Simulation summary

With DFT (PBEsol), we obtain for diffusion of the pair of substitutional Sn and a vacancy on Si sites along the (011) twin boundary in C54 TiSi2 (cell setting with a < b < c) (remark: not checked against measurements) a migration barrier (along [100]) of 1.75 eV, a migration barrier (along [01-1]) of 1.75 eV, a migration barrier in the easiest direction minus the bulk's of 0.82 eV and a migration barrier in the easiest direction minus the bulk's, plus the segregation energy of -0.30 eV.
With DFT (r2SCAN), we obtain for In2O3 (Ia-3) with Re on 3.12% of the In sites (9.5×10²⁰ cm⁻³) (periodic array of neutral dopants, site beside 6 O, at the undoped r2SCAN lattice, site symmetry -3, no spin-orbit coupling) (remark: not checked against measurements) a Fermi level above the conduction band edge (undoped host with as many electrons in jellium) of 1.212 eV.
Calculations on an O atom (bonded to 1 In and 2 Zn; 2.95 Å from the defect) at interstitial H (charge -1; as a hydroxyl; nearest metals Zn at 2.5 Å, In at 2.6 Å, Zn at 2.9 Å, In at 2.9 Å and Zn at 3.4 Å) in amorphous In-Ga-Zn-O (In:Ga:Zn = 1:1:4) with DFT (r2SCAN) (remark: such values missed their lab check; a learned potential made the glass; metals trap two of the electrons, and in HSE06 such forms are almost never as stable as charge +1; includes a lasting rearrangement of the glass) yield a quadrupole coupling C_Q of ¹⁷O of 4.94 MHz and a field-gradient asymmetry η of 0.69.
Calculations on the Ru interstitial in B1 PbS with hybrid DFT (HSE06) (remark: a lower state may be missing; a further charge may be stable; this method missed its lab check) yield a lowest stable charge of 0.00 e.